{"compound": "Ag2BrI", "space_group": "C2/m, no. 12", "system": "sheared by +3.6% between the [010] and [100] axes", "method": "PBE+D3(BJ)", "CBM effective mass [m_e]": 0.18}
{"compound": "BaSrHf2O6", "space_group": "Pmm2, no. 25", "system": "(100) biaxial strain, ε = +2%", "method": "r²SCAN", "CBM effective mass [m_e]": 0.55}
{"compound": "tetragonal zirconium oxysulfide", "system": "under uniaxial strain of +1% in the [110] direction", "method": "GGA-PBEsol", "CBM effective mass [m_e]": 0.41}
{"compound": "SiGeO4", "space_group": "P21/c, no. 14", "system": "(001) biaxial strain, ε = +1.5%", "method": "r²SCAN", "CBM effective mass [m_e]": 0.37}
{"compound": "MoWTe4", "space_group": "P-6m2, no. 187", "method": "rev-vdW-DF2", "CBM effective mass [m_e]": 0.46}
{"compound": "Sb4Se3Te3", "system": "sheet", "method": "r²SCAN", "CBM effective mass [m_e]": 0.14}
{"compound": "B1 lithium chloride", "method": "r²SCAN", "CBM effective mass [m_e]": 0.48}
{"compound": "rock-salt strontium telluride", "system": "(001) biaxial strain, ε = -0.8%", "method": "PBEsol+SOC", "remark": "doubtful", "CBM effective mass [m_e]": 0.33}
{"compound": "rutile-type zinc fluoride", "system": "under uniaxial strain of -3% in the [001] direction", "method": "GGA-PBEsol", "CBM effective mass [m_e]": 0.43}
{"compound": "brannerite-type zinc metavanadate", "space_group": "C2/m, no. 12", "method": "GGA-PBEsol", "remark": "doubtful", "CBM effective mass [m_e]": 1.56}
{"compound": "SbI3 (antimony triiodide)", "space_group": "R-3, no. 148", "system": "at the lattice parameters of AsI3", "method": "GLLB-SC", "CBM effective mass [m_e]": 0.52}
{"compound": "Sr4SeS3", "space_group": "Pm-3m, no. 221", "method": "GGA-PBEsol", "CBM effective mass [m_e]": 0.39}
{"compound": "Rb2CsScF6", "space_group": "I4/m, no. 87", "method": "LDA", "CBM effective mass [m_e]": 0.49}
{"compound": "InBN2", "space_group": "P-62m", "method": "LDA", "CBM effective mass [m_e]": 0.25}
{"compound": "SnMgO2", "space_group": "P4mm, no. 99", "method": "LDA+U", "CBM effective mass [m_e]": 0.50}
{"compound": "B6P (boron subphosphide)", "space_group": "R-3m, no. 166", "method": "r²SCAN", "CBM effective mass [m_e]": 0.36}
{"compound": "LiMnAsO4 (lithium manganese arsenate)", "space_group": "I-4, no. 82", "system": "under uniaxial strain of +0.8% in the [001] direction", "method": "GGA-PBE", "CBM effective mass [m_e]": 0.46}
{"compound": "MgCd5S6", "space_group": "P31m", "system": "+3% uniaxial strain along [0001], other dimensions held", "method": "GLLB-SC", "CBM effective mass [m_e]": 0.20}
{"compound": "hexagonal germanium dioxide", "method": "LDA+U", "CBM effective mass [m_e]": 0.43}
{"compound": "Pb2HfTiO6", "space_group": "P4/mmm, no. 123", "method": "r2SCAN+rVV10", "remark": "doubtful", "CBM effective mass [m_e]": 0.79}
{"compound": "Ge3Si3N8", "space_group": "R3", "method": "GGA-PBEsol", "CBM effective mass [m_e]": 0.36}
{"compound": "NaLiS2", "space_group": "P63/mmc, no. 194", "system": "under uniaxial strain of -0.8% in the [1-100] direction", "method": "RPBE", "remark": "doubtful: the differences between the cells may be largely numerical noise or rounding", "CBM effective mass [m_e]": 0.43}
{"compound": "luzonite Ga3AlAs4", "space_group": "P-43m, no. 215", "method": "r²SCAN", "CBM effective mass [m_e]": 0.08}
{"compound": "InGaO3", "space_group": "R-3", "system": "-1.6% biaxial strain in the (0001) plane", "method": "PBE+D3(BJ)", "CBM effective mass [m_e]": 0.19}